crystal  symmetry  system  experiment  functional  remark  formation enthalpy [eV per atom]
ZnMg5O6  P2/m, no. 10  -  -  MACE-MPA-0 (machine-learned potential)  -  -2.6
ReNb2S6  -  2D form  -  AM05  doubtful: it includes the strain energy of another functional's geometry  -1.0
AlGa2As3  Cm, no. 8  50% unlike-species pairs, Cm ordering  -  PBEsol  doubtful: it includes the strain energy of another functional's geometry  -0.3
AlLuSc2O6  R3, no. 146  -  -  PBE  -  -3.3
BiNbNa2O6  R-3, no. 148  -  -  PBE  doubtful: it includes the strain energy of another functional's geometry  -1.8
BiKO2  R-3m, no. 166  -  -  PBE  -  -1.3
Cu6PtAg  P-6m2, no. 187  -  -  MACE-MPA-0 (machine-learned potential)  -  0.0
o-HfO2  Pca2_1, no. 29  -  HfO2 (phase not stated): formation enthalpy = -1118 kJ/mol  PBE  -  -3.6